Calculated properties

According to HSE06 ΔSCF on r2SCAN geometries, an O atom (neighbours Zn at 1.90 Å (which has 4 O), Zn at 1.95 Å (4 O), In at 2.09 Å (5 O), Zn at 2.09 Å (5 O); 3.29 Å from the defect) at an O vacancy (charge 0; the missing O was bonded to 1 In, 1 Ga and 1 Zn; nearest metals Ga at 1.6 Å, In at 2.4 Å, Zn at 2.5 Å, Zn at 2.8 Å and In at 3.0 Å) in a-InGaZnO4 model prepared by cooling at 270 K/ps (remark: not checked against measurements; a learned potential made the glass; it may ionize in a larger cell) has an O 1s XPS binding energy shift vs. the mean over O atoms in the defect-free film of -0.50 eV.